Compound	Symmetry	Functional	Remark	net spin moment [μB/atom]
orthorhombic Y4CuTe	Pnma	r2SCAN+rVV10	the magnetic order is undecided	0.24
RbSbF6	R-3	r2SCAN+rVV10	-	0.00